Simulation summary

| compound | space group | functional | onset of direct absorption at 1 per μm [eV] | calculated onset above band gap [eV] | onset of direct absorption at 10 per μm [eV] | direct absorption at 589 nm [per μm] | efficiency of an ideal solar cell 0.5 μm thick by direct absorption [%] |
|---|---|---|---|---|---|---|---|
| C6H4BF3O2 | #2 | r2SCAN+rVV10 shifted to the HSE06 gap | 4.88 | 0.29 | 5.02 | 0.00 | 0.0 |
| K2InMoF6 | Pmmn | r2SCAN+U shifted to the HSE06 gap | 3.58 | 0.10 | 4.12 | 0.00 | 0.9 |
| KHF | #12 | r2SCAN+rVV10 shifted to the HSE06 gap | 8.25 | 0.19 | 8.67 | 0.00 | 0.0 |
| fassinaite (Pb2CO6S2) | - | r2SCAN shifted to the HSE06 gap + spin-orbit coupling | 3.78 | 0.43 | 4.05 | 0.00 | 0.4 |
| PuBaRbCl6 | #163 | r2SCAN+rVV10 shifted to the HSE06 gap | 5.95 | 2.25 | 6.25 | 0.00 | 0.0 |
| Ga2CoF9 | #12 | r2SCAN+U shifted to the HSE06 gap | 4.70 | 0.57 | 4.93 | 0.00 | 0.0 |
| Ba2NpHfO6 | C2/m | r2SCAN shifted to the HSE06 gap | 4.07 | 0.33 | 4.88 | 0.00 | 0.1 |
| RaSr2F6 | I4/mmm | r2SCAN shifted to the HSE06 gap | 8.27 | 0.29 | 9.82 | 0.00 | 0.0 |
| NaH2PO4·H2O | #33 | r2SCAN shifted to the HSE06 gap | 7.83 | 0.68 | 8.97 | 0.00 | 0.0 |
| Ga2Mn3O8 | #12 | r2SCAN+U shifted to the HSE06 gap | 3.25 | 0.28 | 4.07 | 0.00 | 2.6 |
| Cs3Y2Br9 | R-3c | r2SCAN+rVV10 shifted to the HSE06 gap | 5.31 | 0.22 | 5.37 | 0.00 | 0.0 |
| SrTeO4 | Pbcn | r2SCAN shifted to the HSE06 gap | 4.91 | 0.59 | 5.40 | 0.00 | 0.0 |
| NaTl2AlF6 | R-3m | r2SCAN shifted to the HSE06 gap | 6.02 | 0.06 | 6.05 | 0.00 | 0.0 |
| C10H10Br2HgN6O2 | P-1 | r2SCAN+rVV10 shifted to the HSE06 gap | 3.63 | 0.47 | 4.49 | 0.00 | 1.2 |
| V2BiLaO8 | #119 | r2SCAN shifted to the HSE06 gap | 4.71 | 0.25 | 4.75 | 0.00 | 0.0 |
| SrHf(PO4)2 | P-3 | r2SCAN shifted to the HSE06 gap | 6.50 | 0.12 | 6.90 | 0.00 | 0.0 |